We ran one-shot HSE06 on r2SCAN+rVV10 orbitals and geometries on an isolated slab with 6 metal-atom layers built from bulk P21/c ZrO$_2$ in the (001) orientation (2×1 cell, bare, doped with 1 N for O and 1 F for O per 54 Å² cell, dopants in the outermost cation layer) (remark: not checked against measurements) and found that its solution energy (taking up HF and NH3 and giving off H2O) is 0.910 eV per N.